First-principles data

transition-state theory on rev-vdW-DF2//r2SCAN+rVV10 (no better than guessing on published processes) predicts that the initial uptake of (cyclopentadienyl)tris(dimethylamido)hafnium after the inhibitor benzenethiol (100 Pa; a full layer wherever it stays) on W(110) (clean) vs. a-SiO₂ (4.1 OH nm⁻²) (precursor pressure of 10 Pa) (remark: this method missed its lab check on sticking probabilities; first steps on ideal surfaces, not a film's selectivity; one patch of a glass that a learned potential made; the slab has a lower form; this approach missed its lab check on selectivity; uptake on W(110) is rough) has a base-10 logarithm of the uptake rate on W(110) relative to SiO₂ at 150 °C of -7.7, a base-10 logarithm of the uptake rate on W(110) relative to SiO₂ at 250 °C of -8.3 and a base-10 logarithm of the uptake rate on W(110) relative to SiO₂ at 350 °C of -8.7.